Na2BiSbO4 (C2), N substituting for O (3-fold site), 1 in 16 by PBEsol => ΔE<sub>sub</sub> 4.44 eV
NbRuCu (I4mm), Hf substituting for Nb, 1 in 9 by r²SCAN => ΔE<sub>sub</sub> -0.78 eV
Bi<sub>2</sub>FeO<sub>6</sub> (P4<sub>2</sub>/mnm, no. 136), substitutional Si on the Bi site, 1 in 8 by HSE06 (remark: doubtful: it includes the strain energy of another functional's geometry) => ΔE<sub>sub</sub> -3.81 eV
V<sub>2</sub>TiSi<sub>6</sub> (C222, no. 21), substitutional Cr on the vanadium site, 1 in 8 by r2SCAN+rVV10 (remark: doubtful: it includes the strain energy of another functional's geometry) => ΔE<sub>sub</sub> 0.89 eV
MoW<sub>2</sub>TaN<sub>4</sub> (P-6m2, no. 187), substitutional C on the N site (next to 3 Mo and 3 W), 1 in 16 by PBEsol => ΔE<sub>sub</sub> 0.33 eV
MoWSSe<sub>3</sub> (Pmm2, no. 25), substitutional P on the S site, 1 in 8 by PBEsol (remark: doubtful: it includes the strain energy of another functional's geometry) => ΔE<sub>sub</sub> 1.72 eV
Tl<sub>4</sub>KBr<sub>5</sub> (Immm, no. 71), substitutional Cl on the Br site (site 1 of 3), 1 in 15 by PBEsol (remark: doubtful: it relaxed to a cell whose proportions differ from the given one's by over 8%) => ΔE<sub>sub</sub> -0.16 eV
B1 hafnium carbide, substitutional Br on the C site, 1 in 16 by vdW-DF3-opt1 (remark: doubtful: it includes the strain energy of another functional's geometry) => ΔE<sub>sub</sub> 2.38 eV